Calculated properties

[GGA-PBEsol] intermetallic CsKTl2Pb2 (P4mm): formation energy from the elements = -0.14 eV atom⁻¹
[LAK] LaNiCuSi2 (P4/nmm): electronic DOS in a window of about ±0.4 eV centered on the Fermi energy = 0.373 states/eV per atom
[HISS] intermetallic LaAgPb (P63mc): calculated energy band gap = 0.00 eV
[r2SCANh] SiGeO4 (I-4), 1/1 superlattice: calculated energy band gap = 6.50 eV